Task: estimate the r2SCAN meta-GGA result for BaBr2F8 in I-4.
Answer: strongest Raman line 534 cm-1, strongest Raman line percent of area 24, strongest Raman line efficiency 200 ×10⁻⁹ per cm per sr, total Raman efficiency 840 ×10⁻⁹ per cm per sr and mean electronic permittivity 2.53

Q: What does r2SCAN meta-GGA give for VNa3OS3 in No. 36?
A: The strongest Raman line is 435 cm-1, the strongest Raman line percent of area is 28, the strongest Raman line efficiency is 550 ×10⁻⁹ per cm per sr, the total Raman efficiency is 2000 ×10⁻⁹ per cm per sr and the mean electronic permittivity is 3.83.

Task: estimate the r²SCAN+rVV10 and r²SCAN result for the magnesium mercury zinc selenide Mg2HgZn2Se5 in No. 119.
Answer: strongest Raman line 89 cm-1, strongest Raman line percent of area 47, strongest Raman line efficiency 250 ×10⁻⁹ per cm per sr, total Raman efficiency 540 ×10⁻⁹ per cm per sr and mean electronic permittivity 6.04

Q: What does r²SCAN+rVV10 and r²SCAN give for ScSbSe3 in R3m?
A: The strongest Raman line is 94 cm-1, the strongest Raman line percent of area is 29, the strongest Raman line efficiency is 18000 ×10⁻⁹ per cm per sr, the total Raman efficiency is 64000 ×10⁻⁹ per cm per sr and the mean electronic permittivity is 12.17.

Task: estimate the r2SCAN meta-GGA result for C15 Al2Sr.
Answer: strongest Raman line 133 cm-1

Q: What does r²SCAN+rVV10 and r²SCAN give for Zn3BeTe4 in I-42m?
A: The strongest Raman line is 89 cm-1, the strongest Raman line percent of area is 22, the strongest Raman line efficiency is 310 ×10⁻⁹ per cm per sr, the total Raman efficiency is 1400 ×10⁻⁹ per cm per sr and the mean electronic permittivity is 7.60.

Task: estimate the r2SCAN meta-GGA result for the magnesium hafnium zirconium nitride Mg3HfZr2N6 in No. 12.
Answer: strongest Raman line 648 cm-1, strongest Raman line percent of area 78, strongest Raman line efficiency 1300 ×10⁻⁹ per cm per sr, total Raman efficiency 1700 ×10⁻⁹ per cm per sr and mean electronic permittivity 7.52

Task: estimate the r²SCAN+rVV10 and r²SCAN result for MgZnSe2 in I-42d.
Answer: strongest Raman line 99 cm-1, strongest Raman line percent of area 43, strongest Raman line efficiency 34 ×10⁻⁹ per cm per sr, total Raman efficiency 79 ×10⁻⁹ per cm per sr and mean electronic permittivity 5.17

Q: What does r²SCAN+rVV10 and r²SCAN give for selenious anhydride (SeO2) in No. 9?
A: The strongest Raman line is 124 cm-1, the strongest Raman line percent of area is 14, the strongest Raman line efficiency is 330 ×10⁻⁹ per cm per sr, the total Raman efficiency is 2400 ×10⁻⁹ per cm per sr and the mean electronic permittivity is 3.51.

Task: estimate the r2SCAN meta-GGA result for Au2CuAl in Fm-3m.
Answer: strongest Raman line 96 cm-1

Task: estimate the r2SCAN meta-GGA result for silver bismuth sulphide (AgBiS2) in No. 166.
Answer: strongest Raman line 253 cm-1, strongest Raman line percent of area 57, strongest Raman line efficiency 36000 ×10⁻⁹ per cm per sr, total Raman efficiency 63000 ×10⁻⁹ per cm per sr and mean electronic permittivity 14.63

Task: estimate the r2SCAN meta-GGA result for Sn3GeO5 in No. 4.
Answer: strongest Raman line 188 cm-1, strongest Raman line percent of area 20, strongest Raman line efficiency 860 ×10⁻⁹ per cm per sr, total Raman efficiency 4400 ×10⁻⁹ per cm per sr and mean electronic permittivity 5.50

Task: estimate the r2SCAN meta-GGA result for AlGeP in No. 156.
Answer: strongest Raman line 299 cm-1, strongest Raman line percent of area 61, strongest Raman line efficiency 3200 ×10⁻⁹ per cm per sr, total Raman efficiency 5300 ×10⁻⁹ per cm per sr and mean electronic permittivity 9.80

Q: What does r2SCAN meta-GGA give for the gallium aluminum phosphide GaAl3P4 in No. 215?
A: The strongest Raman line is 323 cm-1, the strongest Raman line percent of area is 38, the strongest Raman line efficiency is 250 ×10⁻⁹ per cm per sr, the total Raman efficiency is 650 ×10⁻⁹ per cm per sr and the mean electronic permittivity is 7.83.

Task: estimate the r2SCAN meta-GGA result for Li2ZnSiO4 in Pmn21.
Answer: strongest Raman line 824 cm-1, strongest Raman line percent of area 25, strongest Raman line efficiency 23 ×10⁻⁹ per cm per sr, total Raman efficiency 93 ×10⁻⁹ per cm per sr and mean electronic permittivity 2.86

Q: What does r2SCAN meta-GGA give for CaBiGaB2O7 in Cmm2?
A: The strongest Raman line is 452 cm-1, the strongest Raman line percent of area is 22, the strongest Raman line efficiency is 84 ×10⁻⁹ per cm per sr, the total Raman efficiency is 380 ×10⁻⁹ per cm per sr and the mean electronic permittivity is 3.91.